CdGa2S4 [Fd-3m], +2.4% uniaxial strain along [001] | MACE-MPA-0+D3(BJ) (machine-learned potential) | energy relative to the unstrained cell 1.048 meV/atom | uniaxial stress, positive in tension 0.704 GPa
beta-Si$_3$N$_4$, uniaxial strain ∥ [11$\bar{2}$0]: +3% | GFN1-xTB (tight binding) | energy relative to the unstrained cell 7.397 meV/atom | uniaxial stress, positive in tension 7.089 GPa
intermetallic Ta$_2$WCo$_9$ [R3m, no. 160], uniaxial strain ∥ [11$\bar{2}$0]: +0.75% | EAM (force field) | energy relative to the unstrained cell 0.188 meV/atom | uniaxial stress, positive in tension 0.807 GPa
rutile TiO$_2$ [P4$_2$/mnm, no. 136], biaxial ε$_∥$ = +0.75%, (100) plane | GFN1-xTB (tight binding) | energy relative to the unstrained cell 0.838 meV/atom | mean in-plane stress, positive in tension 1.934 GPa
η-AuSn$_4$ [Ccce, no. 68], under biaxial strain of +1% in the (001) plane, other dimensions fixed | MACE-MPA-0 (machine-learned potential) | energy relative to the unstrained cell 1.814 meV/atom | mean in-plane stress, positive in tension 1.074 GPa
PtPdSi$_2$ (platinum palladium silicide) [Pmn2$_1$, no. 31], -3% axial strain along [100] at fixed cross-section | PET-MAD-S 1.6 (machine-learned potential) | energy relative to the unstrained cell 9.151 meV/atom | uniaxial stress, positive in tension -6.697 GPa
intermetallic KYAg$_{10}$ [P6/mmm, no. 191], uniaxial strain ∥ [1$\bar{1}$00]: +0.8% | PET-OMAD-S (machine-learned potential) | energy relative to the unstrained cell 0.315 meV/atom | uniaxial stress, positive in tension 0.636 GPa
rock salt TiN [Fm$\bar{3}$m, no. 225], shear strain of +1.8% between the [110] and [001] directions | PET-OMAD-S (machine-learned potential) | energy relative to the unstrained cell 1.234 meV/atom | shear stress 2.365 GPa
C1 N2 Nb3 [Pmmn, no. 59], biaxial ε$_∥$ = -3%, (001) plane | PET-OMAD-S (machine-learned potential) | energy relative to the unstrained cell 31.93 meV/atom | mean in-plane stress, positive in tension -16.29 GPa
intermetallic Ni$_3$Al$_4$ [C2/m, no. 12], uniaxial strain ∥ [010]: -1% | MEAM (force field) (remark: doubtful: it relaxed to a cell whose proportions differ from the given one's by over 8%) | energy relative to the unstrained cell 0.511 meV/atom | uniaxial stress, positive in tension -1.153 GPa
SnSi2Ge3 [Imm2], -2.4% biaxial strain in the (001) plane | GFN1-xTB (tight binding) | energy relative to the unstrained cell 9.416 meV/atom | mean in-plane stress, positive in tension -2.643 GPa
zinc blende SiC, biaxial ε$_∥$ = -3%, (110) plane | PBEsol+D3(BJ) | energy relative to the unstrained cell 34.89 meV/atom | mean in-plane stress, positive in tension -18.77 GPa
Zr4Cr3N7 [C2/m], -3% uniaxial strain along [100] | MACE-MPA-0 (machine-learned potential) | energy relative to the unstrained cell 10.11 meV/atom | uniaxial stress, positive in tension -10.23 GPa
tetragonal BaTiO$_3$ [P4mm, no. 99], biaxial ε$_∥$ = +1.5%, (001) plane | PET-OMAD-S (machine-learned potential) | energy relative to the unstrained cell 4.830 meV/atom | mean in-plane stress, positive in tension 3.989 GPa
rutile GeO$_2$ [P4$_2$/mnm, no. 136], biaxial ε$_∥$ = -3%, (001) plane | PET-OMAD-S (machine-learned potential) | energy relative to the unstrained cell 21.17 meV/atom | mean in-plane stress, positive in tension -12.52 GPa
wurtzite Si$_{0.5}$Ge$_{0.5}$, biaxial ε$_∥$ = +1%, (0001) plane | PET-OMat-S (machine-learned potential) | energy relative to the unstrained cell 2.450 meV/atom | mean in-plane stress, positive in tension 1.756 GPa
ordered TaAs$_{1.5}$P$_{0.5}$ [Cm, no. 8], uniaxial strain ∥ [001]: +2% | PBEsol | energy relative to the unstrained cell 5.378 meV/atom | uniaxial stress, positive in tension 4.962 GPa
Cl4 Cs6 O1 [R$\bar{3}$c, no. 167], biaxial ε$_∥$ = -2%, (0001) plane | PET-OMat-S+D3(BJ) (machine-learned potential) | energy relative to the unstrained cell 2.478 meV/atom | mean in-plane stress, positive in tension -0.537 GPa
intermetallic Mn$_2$CuAuIn$_8$ [P422, no. 89], +2% axial strain along [110] at fixed cross-section | PET-OMat-S (machine-learned potential) | energy relative to the unstrained cell 2.317 meV/atom | uniaxial stress, positive in tension 1.590 GPa
ordered In$_{0.5}$Ga$_{0.5}$As [P3m1, no. 156], biaxial ε$_∥$ = +3%, (11$\bar{2}$0) plane | PW91 | energy relative to the unstrained cell 15.55 meV/atom | mean in-plane stress, positive in tension 3.109 GPa
Al1 As1 Ga1 P1 [R3m, no. 160], biaxial ε$_∥$ = -0.5%, (11$\bar{2}$0) plane | PBEsol | energy relative to the unstrained cell 0.586 meV/atom | mean in-plane stress, positive in tension -0.813 GPa
ordered MgSe$_{0.75}$Te$_{0.25}$ [P3m1, no. 156], uniaxial strain ∥ [1$\bar{1}$00]: +1.6% | PBEsol | energy relative to the unstrained cell 0.843 meV/atom | uniaxial stress, positive in tension 0.626 GPa
α-GeS, +2% axial strain along [001] at fixed cross-section | rev-vdW-DF2 | energy relative to the unstrained cell 0.729 meV/atom | uniaxial stress, positive in tension 0.717 GPa
O4 Si1 Ti1 [P$\bar{6}$m2, no. 187], uniaxial strain ∥ [11$\bar{2}$0]: +1% | rigid-ion Morse (force field) | energy relative to the unstrained cell 0.604 meV/atom | uniaxial stress, positive in tension 0.973 GPa
La2YLuO6 [Pm], -1% uniaxial strain along [001] | PBE | energy relative to the unstrained cell 0.178 meV/atom | uniaxial stress, positive in tension -0.561 GPa
As1 Cl1 La1 Rb1 [R3m, no. 160], biaxial ε$_∥$ = -1%, (0001) plane | PBEsol | energy relative to the unstrained cell 1.343 meV/atom | mean in-plane stress, positive in tension -0.621 GPa
InTe (indium telluride) [I4/mcm, no. 140], biaxial ε$_∥$ = +3%, (001) plane | PBE | energy relative to the unstrained cell 6.170 meV/atom | mean in-plane stress, positive in tension 0.978 GPa
Pt$_4$Pd$_3$NiSi$_8$ (platinum palladium nickel silicide) [Pm, no. 6], biaxial ε$_∥$ = +3%, (001) plane | r²SCAN (remark: doubtful) | energy relative to the unstrained cell 22.92 meV/atom
B20 CoSi [P2$_1$3, no. 198], uniaxial strain ∥ [001]: -1% | MACE-MPA-0 (machine-learned potential) | energy relative to the unstrained cell 1.116 meV/atom | uniaxial stress, positive in tension -3.364 GPa
ordered AlP$_{0.5}$As$_{0.5}$ [R3m, no. 160], biaxial ε$_∥$ = -3.6%, (11$\bar{2}$0) plane | GFN1-xTB (tight binding) | energy relative to the unstrained cell 23.20 meV/atom | mean in-plane stress, positive in tension -4.828 GPa
NbN (niobium nitride) [I4$_1$md, no. 109], under biaxial strain of -2.25% in the (001) plane, other dimensions fixed | PBE | energy relative to the unstrained cell 31.04 meV/atom | mean in-plane stress, positive in tension -20.88 GPa
ordered Hf$_{0.5}$Zr$_{0.5}$O$_2$ [P$\bar{4}$m2, no. 115], uniaxial strain ∥ [110]: +3% | PBE | energy relative to the unstrained cell 12.30 meV/atom | uniaxial stress, positive in tension 11.81 GPa